Simulation summary

rev-vdW-DF2 run on SiCl3OC(CH3)(CHC(CH3)(O))* → acac* + SiCl3* over NiSi(010), Ni/Si termination, axes b < a < c, acac: acetylacetonate (remark: not checked against measurements; a lower, chelated state may have been missed) finished: ΔrE for separately adsorbed species = -1.04 eV
RPBE//rev-vdW-DF2 run on surface reaction AlF2I* → AlFI* + F* on aluminum-terminated D023-ZrAl3(110) (remark: this method puts whole depositions too far uphill) finished: ΔrE for separately adsorbed species = 0.22 eV
r²SCAN+rVV10//rev-vdW-DF2 run on reaction Ru(dmbd)(CO)3* + O* → Ru(CO)3* + CH3C(CH2)C(CH3)CH2O* on Ru(10-15), dmbd: 2,3-dimethylbutadiene (remark: this method puts whole depositions too far uphill) finished: ΔrE for separately adsorbed species = 0.42 eV
r²SCAN on r²SCAN+rVV10 geometries run on amorphous Ta3N5, reaction Ta-N + H2 → Ta-H + H-N of one molecule with one Ta-N bond, mean over 3 typical bonds (remark: the same calculation in r2SCAN+rVV10 missed its lab check on reaction energies; a learned potential made the glass; the search is unsure in glasses with a metal; many such bonds gave no path; at some sites the attacked bond doesn't fully break) finished: product-state energy with the free molecule plus empty glass as the zero of energy (negative = more stable) = 0.93 eV
optB88-vdW//rev-vdW-DF2 run on elementary step hfac* → CF3C(O)CC(CF3)O* + H* over Ir(100), hfac: hexafluoroacetylacetonate (remark: not checked against measurements) finished: ΔrE for separately adsorbed species = -0.08 eV
r²SCAN+rVV10//rev-vdW-DF2 run on dissociation of adsorbed cyclo[CCH(O)CHCHCH] into cyclo[CCHCHCHCH]* and O* on Cu(111) (remark: not checked against measurements) finished: ΔrE for separately adsorbed species = -0.41 eV
rev-vdW-DF2//r²SCAN+rVV10 run on hydroxylated α-cristobalite SiO2(101) with 4.9 single silanols per nm², etch step (*CH2)2(*O)SiF + HF(g) + NH3(g) → (*CH2)(*O)SiF2 + *CH3 + NH3(g) (HF breaking the Si-C back bond, with NH3 as the proton's relay; CH2 in place of two of the site's O neighbours), A = 1.63 nm² per surface cell (remark: not checked against measurements) finished: overall reaction energy, separated reactants to separated products = -0.81 eV, energy of the adsorbed products relative to the separated reactants, before desorption = -0.99 eV, E_des(product) = 0.17 eV
r²SCAN+rVV10//rev-vdW-DF2 run on CoH(PF3)3* dissociation to Co(PF3)3* + H* at the (0001) surface of cobalt (remark: this method puts whole depositions too far uphill; a bond is so stretched that an adsorbate may be little more than its pieces; a ligand is bound by another atom than usual; its magnetic state may differ from rev-vdW-DF2's) finished: ΔrE for separately adsorbed species = -0.56 eV